Calculated properties

crystal & symmetry & theory & cell volume per atom [Å³/atom] \\
\hline
V$_{2}$Mo$_{2}$Al$_{3}$ & R$\bar{3}$m & r2SCAN meta-GGA & 14 \\
HfGaAl & P4/nmm & DFT-LDA & 17 \\